Calculated properties

hafnon (HfSiO4), pair made of an aluminum-on-silicon substitution and a nitrogen-on-oxygen substitution (Al_Si–N_O), charge +1, spin 1/2, about C1 symmetry, nucleus: Al with 3 O at 1.69 to 1.71 Å and 1 N at 1.94 Å, part of the defect, 1.94 Å from the atom with the most spin
functional: hybrid DFT (HSE06)
remark: this charge is never the stable one; the isotropic part lacks core polarization
smallest-magnitude principal component of A(²⁷Al): -18.8 MHz
aluminum-27 A-tensor principal value ranked second by magnitude: -20.3 MHz
largest-magnitude principal value of the ²⁷Al hyperfine tensor: -20.7 MHz

hafnium zirconium oxide HfZrO4 in Pc, pair made of a gallium-on-hafnium substitution and an oxygen vacancy (Ga_Hf–V_O), at an O site coordinated by 2 Hf and 1 Zr (mean distance 2.11 Å), magnetic moment 0 μB in charge state +1 and 1 μB in charge state 0, metastable configuration in charge state +1
functional: HISS
remark: one charge is never the lowest (negative U); the host also self-traps holes; such barriers missed their lab check, and real ones can be far lower
classical h⁺ capture barrier (CCD curve crossing, q_initial = 0): 1.74 eV
activation barrier for capture of a hole at charge 0, Marcus model: 1.92 eV

β-Si3N4(0001) with 6.0 F and 6.0 NH per nm², etch step (*N)2SiF2 + Cl(g) → (*N)SiClF2 + *N• (Cl• breaking the Si-N back bond, from the Si side; once the site has reacted with 1 HF; the site also has a dative bond to *NH2), 1.50 nm² cell
functional: HSE06-D3(BJ)//r²SCAN+rVV10 with a ωB97M-V cluster correction
remark: r2SCAN+rVV10 missed its lab check on barriers; any barrier to the etchant's arrival is left out; semilocal DFT tends to lower or remove radicals' barriers; the saddle covers only a later part of the step; the saddle may be that of another motion; without the halogen atom's spin-orbit coupling
relative energy of the transition state, with the separated reactants as zero: 0.12 eV

Al4Ca intermetallic in I4/mmm, pair made of a nitrogen interstitial defect and a calcium vacancy (N_i–V_Ca)
functional: LAK + defect scattering theory
remark: not checked against measurements; probably only metastable against splitting into two defects
Δρ0,avg/c in the dilute limit: 43.1 μΩ cm per at.%

hexagonal La2O3 in P-3m1, nitrogen-on-oxygen substitution (N_O), net spin moment: 0 μB for charge +7, 1 μB for charge +6, metastable defect configuration for charge +6
functional: hybrid DFT (HSE06)
remark: it has rearranged away from the named sites; one charge is never the lowest (negative U); an unsure charge correction; the carrier changes its orbital on the way; from an extrapolated curve; such barriers missed their lab check, and real ones can be far lower
electron capture barrier Eb (classical, CCD, initial charge state q = +7): 0.03 eV

NiAl(110)-supported Bi_4 cluster (bare support), lowest-energy 2D structure, lying flat
functional: r²SCAN+rVV10
shortest Bi-Bi distance in the cluster: 3.23 Å
nearest-neighbour distance to surface Ni: 2.64 Å
sum of the Bader charges of the cluster atoms: -0.38 e
cluster net spin magnetic moment from Hirshfeld analysis: 0.0 μB
adhesion energy from a single-point free-cluster reference at the supported geometry (positive if bound): 9.41 eV

H2* + Br* → HBr* + H* on HfN (100), mixed Hf–N terminated surface
functional: rev-vdW-DF2
remark: this method missed its lab check; a lower path, on which other bonds change too, may exist; freeing the products takes more than this barrier; the path's real top is probably higher; probably too high; only an estimate, as no saddle converged; a reactant or product has no intact minimum
energy barrier measured from the isolated adsorbed reactants: 1.92 eV

a-GaZnO (Ga:Zn = 1:1), H atom (of a hydroxyl; nearest O at 0.986 and 1.75 Å; its O has Ga at 1.86 Å (which has 4 O), Zn at 1.97 Å (4 O)) at interstitial H (charge +1; as a hydroxyl; nearest metals Ga at 2.4 Å, Zn at 2.4 Å, Ga at 2.7 Å, Ga at 2.7 Å and Zn at 2.9 Å)
functional: HSE06 on r²SCAN geometries
remark: such values missed their lab check, which had only other elements; a learned potential made the glass; includes a lasting rearrangement of the glass
quadrupolar coupling C_Q(²H): 0.228 MHz
quadrupolar asymmetry parameter ηQ: 0.11